{"compound": "Zr", "space_group": "P63/mmc", "system": "Be migration by the vacancy mechanism, on Zr's site, paired with a vacancy of Zr", "method": "DFT (r2SCAN)", "local magnetic moment on Be in the transition state [μB]": 0, "defect relaxation volume in the saddle-point configuration [Å3]": -19.3, "nearest beryllium-zirconium distance at the transition state [angstrom]": 2.67}
{"compound": "amorphous Ti35Al15N50 with one Ti atom replaced by Be", "system": "site-averaged", "method": "DFT (r2SCAN)", "remark": "a learned potential made the glass", "local moment on the Be atom [μB]": 0, "d_min(Be–X), X = any neighbouring atom [angstrom]": 1.69}
{"compound": "TiC", "space_group": "Fm-3m", "system": "Be migration by the vacancy mechanism, on C's site, paired with a vacancy of C", "method": "DFT (r2SCAN)", "Be magnetic moment in the lowest-energy configuration [μB]": 0, "ΔV_rel (ground state) [Å3]": 10.1, "shortest Be-C distance in the lowest-energy state [angstrom]": 1.78, "shortest Be-Ti distance in the lowest-energy state [angstrom]": 2.12}